Formula & Symmetry & Functional & Remark & Result \\
\hline
CoMn₃P₄ & Pm & r²SCAN & - & maximum local magnetic moment 2.36 μ_B; saturation magnetization 0.00 T; absolute DOS spin polarization at EF 0.0 %; energy change from FM to the most stable non-FM ordering -29 meV per magnetic atom \\
BeCo₄Fe₂As & P4/mmm & r²SCAN & - & maximum local magnetic moment 3.02 μ_B; saturation magnetization 1.48 T; absolute DOS spin polarization at EF 96 %; energy change from FM to the most stable non-FM ordering 244 meV per magnetic atom \\
AgCrK₄As₃ & P2₁/m & r2SCAN+rVV10 & - & maximum local magnetic moment 3.29 μ_B; saturation magnetization 0.00 T; energy change from FM to the most stable non-FM ordering -136 meV per magnetic atom \\
AgRbF₅ & P2₁ & r2SCAN+rVV10 & - & maximum local magnetic moment 0.33 μ_B; saturation magnetization 0.00 T; energy change from FM to the most stable non-FM ordering -24 meV per magnetic atom \\
AlCe₂Ge₂ & P4/mbm & r²SCAN & - & maximum local magnetic moment 0.89 μ_B; saturation magnetization 0.00 T; absolute DOS spin polarization at EF 0.0 %; energy change from FM to the most stable non-FM ordering -10 meV per magnetic atom \\
HeCoF3 & P4/mbm & HSE06 & - & maximum local magnetic moment 3.17 μ_B; saturation magnetization 0.00 T; energy change from FM to the most stable non-FM ordering -179 meV per magnetic atom \\
MnLi₂S₃ & C2/m & PBE & - & maximum local magnetic moment 2.73 μ_B; saturation magnetization 0.00 T; energy change from FM to the most stable non-FM ordering -17 meV per magnetic atom \\
CoSr₂PoO₆ & P2₁/c & r2SCAN+U & - & maximum local magnetic moment 2.56 μ_B; saturation magnetization 0.00 T; energy change from FM to the most stable non-FM ordering -25 meV per magnetic atom \\
Al2V3Mo7O18 & P1 & HSE06 & - & maximum local magnetic moment 1.52 μ_B; saturation magnetization 0.04 T \\
ZrGdF₇ & P2₁ & r²SCAN & - & maximum local magnetic moment 6.85 μ_B; saturation magnetization 0.00 T; energy change from FM to the most stable non-FM ordering 0.0 meV per magnetic atom \\
MnBe₃N₃ & C222₁ & r²SCAN & - & maximum local magnetic moment 3.11 μ_B; saturation magnetization 0.00 T; energy change from FM to the most stable non-FM ordering -16 meV per magnetic atom \\
Ni₂Co₁₅La₂ & R-3m & r²SCAN & - & maximum local magnetic moment 1.92 μ_B; saturation magnetization 1.21 T; absolute DOS spin polarization at EF 66 % \\
OsOF₃ & P4₂/mnm & r2SCAN+rVV10 & - & maximum local magnetic moment 0.97 μ_B; saturation magnetization 0.00 T; energy change from FM to the most stable non-FM ordering -177 meV per magnetic atom \\
FeLa₂As₄ & P2₁ & r²SCAN & - & maximum local magnetic moment 2.84 μ_B; saturation magnetization 0.00 T; absolute DOS spin polarization at EF 0.0 %; energy change from FM to the most stable non-FM ordering -228 meV per magnetic atom \\
TcMnO₄ & I4₁md & r2SCAN+U & - & maximum local magnetic moment 3.27 μ_B; saturation magnetization 0.37 T; absolute DOS spin polarization at EF 52 %; energy change from FM to the most stable non-FM ordering -43 meV per magnetic atom \\
V₃BrCl₅ & Cm & r²SCAN & - & maximum local magnetic moment 2.45 μ_B; saturation magnetization 0.00 T; energy change from FM to the most stable non-FM ordering -12.8 meV per magnetic atom \\
Fe₂LiAsO₆ & Pmn2₁ & r2SCAN+U & - & maximum local magnetic moment 3.94 μ_B \\
FeMnFr₂Cl₆ & P-3m1 & r2SCAN+U+rVV10 & - & maximum local magnetic moment 4.47 μ_B; saturation magnetization 0.00 T; energy change from FM to the most stable non-FM ordering -1 meV per magnetic atom \\
RuTiMn₂O₆ & P-1 & r2SCAN+U & the magnetic order is undecided & maximum local magnetic moment 4.07 μ_B; saturation magnetization 0.86 T; absolute DOS spin polarization at EF 100 %; energy change from FM to the most stable non-FM ordering 3.8 meV per magnetic atom \\
Sr2MnFeO4 & I-42m & r2SCAN+U+rVV10 & - & maximum local magnetic moment 3.95 μ_B; saturation magnetization 0.00 T; energy change from FM to the most stable non-FM ordering -67 meV per magnetic atom \\
RbNa7Co2O6 & C2/m & r²SCAN & - & maximum local magnetic moment 2.31 μ_B; saturation magnetization 0.00 T; energy change from FM to the most stable non-FM ordering -13 meV per magnetic atom \\
V₃Mn₃Ni₂O₁₂ & R3 & r2SCAN+rVV10 & - & maximum local magnetic moment 3.52 μ_B; saturation magnetization 0.72 T; absolute DOS spin polarization at EF 100 %; energy change from FM to the most stable non-FM ordering -40 meV per magnetic atom \\
cubic perovskite VPbO₃ & - & r²SCAN & - & maximum local magnetic moment 0.87 μ_B; saturation magnetization 0.20 T; absolute DOS spin polarization at EF 100 %; energy change from FM to the most stable non-FM ordering 13 meV per magnetic atom \\
Co₂La & P6/mmm & PBE & - & maximum local magnetic moment 0.93 μ_B; saturation magnetization 0.00 T; absolute DOS spin polarization at EF 0.0 %; energy change from FM to the most stable non-FM ordering -3 meV per magnetic atom \\